DFT results

## (0 1 0)-oriented orthorhombic nickel germanide surface in Pnma, no. 62, 5.2 Å film
DFT (LDA) results
remark: doubtful: it includes the strain energy of another functional's geometry
surface energy γ: 1.78 J/m^2